DFT results

[DFT-HSE06] NbMo8 (space group I4/mmm), ε_biax = -0.5% in the (001) plane: density of states within about 0.2 eV of the Fermi level = 0.408 states/eV per atom
[DFT-HSE06] InAlPSb (space group P2_1/m), ε_biax = +1% in the (001) plane: density of states within about 0.2 eV of the Fermi level = 0.226 states/eV per atom, energy relative to the unstrained cell = 1.271 meV/atom, mean in-plane stress, positive in tension = 0.885 GPa
[HSE06+D3(BJ)] HfZrRu2N4 (space group P3m1): density of states within about 0.2 eV of the Fermi level = 0.161 states/eV per atom
[LDA+SOC] ZrNbSe2Te2 (space group P-3m1), in the ZrTiSe2Te2 lattice: density of states within about 0.2 eV of the Fermi level = 0.705 states/eV per atom
[DFT-r2SCAN] IrCu2Ni (space group I4/mmm), ε_biax = -2.4% in the (100) plane: density of states within about 0.2 eV of the Fermi level = 1.169 states/eV per atom, mean Fermi velocity = 2.385 10⁵ m/s, spin polarisation near the Fermi level = -55.25 %, largest spin moment on one atom = 0.574 μB
[DFT-PBEsol] Rb2Li2RhO4 (space group C2/m), in the K2Li2RhO4 lattice: density of states within about 0.2 eV of the Fermi level = 0.361 states/eV per atom, spin polarisation near the Fermi level = -50.40 %, largest spin moment on one atom = 0.570 μB
[DFT-r2SCAN] MnCu4ZnAlGa (space group P4/mmm), in the MnCu4ZnInGa lattice: density of states within about 0.2 eV of the Fermi level = 0.312 states/eV per atom, spin polarisation near the Fermi level = -19.30 %, largest spin moment on one atom = 3.881 μB
[vdW-DF2] LaBi2 (space group Cmmm): density of states within about 0.2 eV of the Fermi level = 0.527 states/eV per atom